DFT results

When SnPbSi4Ge6 (C222) is calculated with PBE (remark: doubtful: it includes the strain energy of another functional's geometry), the energy of mixing from SnSi2Ge3 and PbSi2Ge3 in the I-4m2 structure is 1.473 meV/atom.